Simulation summary

Q: What does ωB97M-V//ωB97X-D3(BJ) give for the gas-phase dissociation ZrCl3(hfac)⁺ → ZrCl3 + hfac⁺ (rearranged) (hfac: hexafluoroacetylacetonato) (remark: not checked against measurements)?
A: The energy of dissociation at 0 K is 4.89 eV.

Task: estimate the ωB97M-V//ωB97X-D3(BJ) result for the gas-phase dissociation Cr(CO)4(PMe3)⁺ → Cr(CO)3(PMe3)⁺ + CO (remark: not checked against measurements; far from the other functionals; the double hybrid and the other functionals disagree; a ground state's spin is unsure).
Answer: energy of dissociation at 0 K 0.57 eV

Q: What does ωB97M-V//ωB97X-D3(BJ) give for the gas-phase dissociation Mn(OH)(acac)⁻ → Mn(acac) + OH⁻ (acac: acetylacetonato) (remark: not checked against measurements; spin-contaminated)?
A: The energy of dissociation at 0 K is 3.12 eV.

Q: What does ωB97M-V//ωB97X-D3(BJ) give for the gas-phase dissociation HfBr(NMe2)2⁺ → HfBr(NMe2) + NMe2⁺ (rearranged) (remark: not checked against measurements; the spin-orbit correction may lower a closed shell slightly too much)?
A: The energy of dissociation at 0 K is 3.62 eV.

Q: What does ωB97M-V//ωB97X-D3(BJ) give for the gas-phase dissociation AsMe2(OSiMe3)⁺ → AsMe(OSiMe3)⁺ + CH3 (remark: not checked against measurements)?
A: The energy of dissociation at 0 K is 1.82 eV.

Q: What does ωB97M-V//ωB97X-D3(BJ) give for the gas-phase dissociation As(NEtMe)2(OH)⁺ → As(NEtMe)2 + OH⁺ (remark: not checked against measurements)?
A: The energy of dissociation at 0 K is 9.32 eV.

Task: estimate the ωB97M-V//ωB97X-D3(BJ) result for the gas-phase dissociation Hf(NHtBu)(OMe)3⁺ → Hf(NHtBu)(OMe)2 + OCH3⁺ (rearranged) (remark: not checked against measurements).
Answer: energy of dissociation at 0 K 4.81 eV

Q: What does ωB97M-V//ωB97X-D3(BJ) give for the gas-phase dissociation NbCl5(py)⁻ → NbCl4(py) + Cl⁻ (py: pyridine) (remark: not checked against measurements)?
A: The energy of dissociation at 0 K is 2.27 eV.

Q: What does ωB97M-V//ωB97X-D3(BJ) give for the gas-phase dissociation BCl2(NC4H8)⁻ → BCl2 + NC4H8⁻ (ligand: pyrrolidino) (remark: not checked against measurements; the ion is at best metastable; a dipole-bound anion wouldn't show in this basis)?
A: The energy of dissociation at 0 K is 4.25 eV.

Q: What does ωB97M-V//ωB97X-D3(BJ) give for the gas-phase dissociation AlCl2(dmae)⁺ → AlCl2 + dmae⁺ (rearranged) (dmae: 2-dimethylaminoethoxo) (remark: not checked against measurements)?
A: The energy of dissociation at 0 K is 1.57 eV.

Task: estimate the ωB97M-V//ωB97X-D3(BJ) result for the gas-phase dissociation TeMe(NEt2)⁺ → TeMe + NEt2⁺ (rearranged) (remark: not checked against measurements; the ion is at best metastable).
Answer: energy of dissociation at 0 K -0.28 eV

Task: estimate the ωB97M-V//ωB97X-D3(BJ) result for the gas-phase dissociation InCpCl2⁻ (rearranged) → InCpCl⁻ + Cl (remark: not checked against measurements).
Answer: energy of dissociation at 0 K 2.59 eV

Task: estimate the ωB97M-V//ωB97X-D3(BJ) result for the gas-phase dissociation InCl2(iPr-amd)⁻ → InCl(iPr-amd) + Cl⁻ (iPr-amd: N,N'-diisopropylacetamidinato) (remark: not checked against measurements).
Answer: energy of dissociation at 0 K 1.58 eV

Task: estimate the ωB97M-V//ωB97X-D3(BJ) result for the gas-phase dissociation S(OiPr)2⁺ → S(OiPr) + OiPr⁺ (rearranged) (remark: not checked against measurements).
Answer: energy of dissociation at 0 K 0.70 eV

Q: What does ωB97M-V//ωB97X-D3(BJ) give for the gas-phase dissociation Se(NHMe)(NEtMe)⁻ (in loosely held pieces) → Se(NEtMe) + NHMe⁻ (remark: not checked against measurements; the ion is at best metastable)?
A: The energy of dissociation at 0 K is 1.47 eV.

Task: estimate the ωB97M-V//ωB97X-D3(BJ) result for the gas-phase dissociation CoCp(thf)⁻ (in loosely held pieces) → Co(thf)⁻ (as loosely held pieces) + Cp (thf: tetrahydrofuran) (remark: not checked against measurements; the ion is at best metastable; a dipole-bound anion wouldn't show in this basis).
Answer: energy of dissociation at 0 K 2.58 eV